Computed values

Formula & Space group & System & Functional & Result \\
\hline
NiSi & P4/nmm & on the lattice of PdSi & HSEsol+SOC & electronic DOS in a window of about ±0.2 eV centered on the Fermi energy 0.250 states/eV per atom; mean Fermi velocity ⟨v_F⟩ 7.373 10⁵ m/s \\
SrAuSi & P-6m2, #187 & - & HSEsol & electronic DOS in a window of about ±0.2 eV centered on the Fermi energy 0.443 states/eV per atom; mean Fermi velocity ⟨v_F⟩ 6.643 10⁵ m/s; isotropic shear modulus μ (Hill approximation) 32.02 GPa; modulus of elasticity (Hill average) 83.25 GPa; elastic stiffness coefficient c11 138.1 GPa; elastic stiffness coefficient c12 65.42 GPa \\
RhNi2AgAl4 & P4/mmm & - & LDA & electronic DOS in a window of about ±0.2 eV centered on the Fermi energy 0.438 states/eV per atom \\
TaNbCo6 & Fm-3m, #225 & +3% biaxial strain in the (110) plane, other dimensions held & PBEsol & electronic DOS in a window of about ±0.2 eV centered on the Fermi energy 1.109 states/eV per atom; energy relative to the unstrained structure 38.76 meV/atom; direction-averaged in-plane stress σ_ip (positive for tension) 16.55 GPa \\